RPBE//rev-vdW-DF2 predicts that the reaction Al(acac)Cl2* → Al(acac)Cl* + Cl* on Al-terminated NiAl(100) (acac: acetylacetonate) (remark: this method puts whole depositions too far uphill; an adsorbate has partly split) has a reaction energy (each species adsorbed separately) of -0.23 eV. rev-vdW-DF2 on r2SCAN+rVV10 geometries predicts that the reaction Si-H + H2S → Si-SH + H2 of one molecule with one Si-H bond in hydrogenated amorphous silicon carbide (SiC:H) with 42% H (modelled as Si40C44H60) (at one 1.49 Å bond picked for a low transition state, with the attacked Si bonded to 1 H and 3 C, and the leaving H to 1 Si) (remark: the same calculation in r2SCAN+rVV10 missed its lab check on reaction energies; the glass is a bond-switching model) has a reaction energy (from the free gas and the empty glass, with the by-product removed to the gas, negative if favourable) of -0.40 eV. rev-vdW-DF2 predicts that the dissociation of SiF3I* into SiF3* and I* on the Si-terminated HfSi(210) surface (lattice parameters b < c < a) (remark: not checked against measurements) has a reaction energy (each species adsorbed separately) of -1.46 eV. RPBE//rev-vdW-DF2 gives HfH(NH2)* dissociation into HfH* and NH2* on the Hf/N-terminated HfN(100) surface (remark: this method puts whole depositions too far uphill) a reaction energy (each species adsorbed separately) of 1.30 eV. rev-vdW-DF2 gives the reaction SiI3OCH3* → SiI2OCH3* + I* on Si-terminated ZrSi2(021) (axes c < a < b) (remark: not checked against measurements) a reaction energy (each species adsorbed separately) of -2.01 eV. r2SCAN+rVV10//rev-vdW-DF2 predicts that CH3CH2OH* → CH3CH2O* + H* on ethylbenzene-precovered Mo(110) (1.7 molecules/nm²) (1.75 nm² cell, PhEt: ethylbenzene) (remark: not checked against measurements; the search may have missed a lower arrangement of the layer) has a reaction energy (each species adsorbed separately) of -1.73 eV. optB88-vdW//rev-vdW-DF2 predicts that the reaction cyclo[CH(SiH3)CHCHCHCH]* → cyclo[CH(SiH2)CHCHCHCH]* + H* on Si/Ti-terminated Ti5Si3(0001) (remark: not checked against measurements; the program warned about an electronic state) has a reaction energy (each species adsorbed separately) of -1.27 eV. r2SCAN+rVV10//rev-vdW-DF2 predicts that the dissociation of adsorbed HCHO into HCO* and H* on Ru(0001) bearing 1.3 1,5-cyclooctadiene per nm² (1.59 nm² cell, cod: 1,5-cyclooctadiene) (remark: not checked against measurements) has a reaction energy (each species adsorbed separately) of -0.42 eV.